Formula & Symmetry & Case & measured & Functional & Magnetization M [μ_B/atom] \\
\hline
FeNiTi2O6 & R3 & - & - & HSE06 & 0.6 \\
B₂Mn & P6/mmm & biaxially strained by -1.6% in the (0001) plane & unstrained B2Mn (AlB2 type, P6/mmm): saturation moment per atom = 0.0633 μB & PBEsol & 0.0 \\
hexagonal FeInO₃ & - & - & - & PBE & 0.9 \\
CoGe₂IrMn₂ & P6̄m2 & biaxially strained by +2% in the (0001) plane & - & r²SCAN & 1.4 \\
F₆GdNaRb₂ & I4/m & - & - & PBE+U & 0.7 \\
Cr₂FeS₂Se₂ & C2/m & (001) in-plane biaxial strain of +1.6%, no out-of-plane cell relaxation & - & vdW-DF-C09 & 0.3 \\
EuGeN₂ & P3m1 & - & - & PBEsol & 1.7 \\
Fe3CoPt4Ni4 & Pmm2 & - & - & PBEsol & 1.3 \\